Q: What does r2SCAN+rVV10 give for the band of the O-H stretch of OH bonded to Si (2 modes per cell) at the reacting site before the step O-H* + SiH2I2 → O-SiH2I* + HI on α-cristobalite SiO$_{2}$(101) surface with 4.9 single silanol groups per nm² (1.6 nm² cell)?
A: The mean length of the stretching bonds is 0.964 Å and the Cartesian force constant between the bond's two atoms (along the bond) is 48.9 eV/Å².

Q: What does DFT-PBEsol give for the band of the Si-Br stretch of Br bonded to Si (mixed with the motion of the slab's own bonds; 8 modes per cell) on Br/Si(100)-(2×1) at 1 ML coverage (one Br on each dimerized Si) (1.2 nm² cell)?
A: The mean length of the stretching bonds is 2.224 Å.